intermetallic Zr4Al [I4/mmm]
functional: revTPSS
remark: doubtful: it includes the strain energy of another functional's geometry
formation energy: -0.15 eV/atom

HgZn5Te6 (mercury zinc telluride) [P3m1]
functional: SevenNet-l3i5 (machine-learned potential)
formation energy: -0.42 eV/atom

Mg4ZrAg5 [P4/mmm]
functional: LDA
formation energy: -0.24 eV/atom

Hf4RuAlC2 (hafnium ruthenium aluminum carbide) [P-6m2]
functional: SCAN
remark: doubtful: it includes the strain energy of another functional's geometry
formation energy: -0.71 eV/atom

intermetallic HgZr2Mo [P4/mmm]
functional: RPA@r2SCAN
formation energy: -0.17 eV/atom

Ag4SnSiS6 [Cm]
functional: r2SCAN
formation energy: -0.39 eV/atom

intermetallic Ta2CrRu [P4/mmm]
functional: PET-OMat-S (machine-learned potential)
formation energy: -0.29 eV/atom

intermetallic NbCo2Ir [Fm-3m]
functional: PET-OMat-S (machine-learned potential)
formation energy: -0.02 eV/atom

RbKHfCl6 (rubidium potassium hafnium chloride) [I-4]
functional: r2SCAN
formation energy: -2.28 eV/atom

SnTi3S8 (tin titanium sulfide) [R-3m]
functional: r2SCAN+D3(BJ)
formation energy: -1.26 eV/atom

intermetallic Ba3La6Fe2Co [P-31m]
functional: HSE06
formation energy: 0.40 eV/atom

Mo3InC2 (molybdenum indium carbide) [P63/mmc]
functional: AM05
remark: doubtful: it includes the strain energy of another functional's geometry
formation energy: -0.02 eV/atom